First-principles data

Within LDA, a parallel InSe bilayer at 50% of the interlayer displacement from AbbA BccB to AbbA CaaC stacking (stacking read from the bottom up, capitals denote anions, electrostatically doped in a symmetric double-gate geometry, carrier temperature 300 K, ions clamped) (remark: not checked against measurements) is found to have an electronic free energy relative to AbbA BccB stacking with 3×10¹³ holes per cm² of 21.50 meV per unit cell, an electronic free energy relative to AbbA BccB stacking with 1×10¹³ holes per cm² of 21.40 meV per unit cell, an electronic free energy relative to AbbA BccB stacking with 0.3×10¹³ holes per cm² of 21.26 meV per unit cell, an electronic free energy relative to AbbA BccB stacking with no carriers of 21.19 meV per unit cell, an electronic free energy relative to AbbA BccB stacking with 0.3×10¹³ electrons per cm² of 21.20 meV per unit cell and an electronic free energy relative to AbbA BccB stacking with 1×10¹³ electrons per cm² of 21.16 meV per unit cell.